formula; symmetry; system; functional; remark; result; experiment
In₂NP; P3m1; +0.75% shear, axes [112̄0] and [0001]; PET-OMAD-S (machine-learned potential); -; "E_strain 0.108 meV per atom; shear stress σ_s 0.207 GPa"; -
Mg₃ZnCd₂S₃Se₃; Cm; uniaxial strain ∥ [010]: -3%; HSE06@PBE; -; calculated minimum direct band gap 2.563 eV; -
intermetallic W₇Mo; C2/m; +1.2% biaxial strain parallel to (001); EAM (force field); -; average volume per atom 16.1 Å³/atom; -
InGaPSb; R3m; -2.4% uniaxial strain along [0001]; PBE; -; average volume per atom 28.1 Å³/atom; -
Al₄SbAs₃; P4̄3m; -0.75% biaxial strain parallel to (001); GFN1-xTB (tight binding); without LO-TO splitting; top zone-centre optical mode 365 cm⁻¹; -
TiV2NbSi8; Pmm2; -2% biaxial strain in the (001) plane; PBE; -; average volume per atom 13.6 Å³/atom; -
ZrGe₄SiN₈; R3m; -; PET-OMAD-S (machine-learned potential); -; minimum optical phonon frequency ω_min at the Γ point (imaginary modes negative) 145.8 cm⁻¹; -
Ti₂CN; Cmmm; -; r2SCAN; -; "lattice parameter a 4.285 Å; cell parameter along the b axis 12.86 Å; unit-cell edge length c 4.281 Å; calculated density 5.144 g/cm^3; mean nearest-neighbour distance 2.125 Å; shortest N–neighbor distance in the first coordination shell 2.130 Å"; -
GeSi₃; P3m1; +1.2% biaxial strain parallel to (0001); PBE; -; "direction-averaged hole mass m_h (harmonic mean) 0.183 mₑ; E_strain 3.848 meV per atom; mean in-plane stress (negative in compression) 2.369 GPa"; -
Mg₆WSO₁₂; R3̄; -; PBEsol; -; "C33 248.9 GPa; C44 84.06 GPa; Voigt-Reuss-Hill Poisson ratio ν_VRH 0.275; longitudinal sound velocity v_l (polycrystalline) 7.508 km/s; polycrystalline shear wave velocity 4.181 km/s; θ_D from elastic constants 640.3 K"; -
LaLuO₂S; P3m1; +1.5% biaxial strain parallel to (0001); PBE; -; "lattice parameter a 4.024 Å; calculated density 5.663 g/cm^3; mean nearest-neighbour distance 2.249 Å; maximum first-shell bond length around oxygen 2.383 Å; ε_⊥ (normal to the (0001) plane) -1.914 %"; -
Ga2PAs; Pm; -; r2SCAN; -; calculated minimum direct band gap 1.521 eV; GaP0.5As0.5 (alloy, F-43m): smallest direct gap 2.04 eV (polycrystal, 1e+17 carriers per cm³, 300 K, electroreflectance)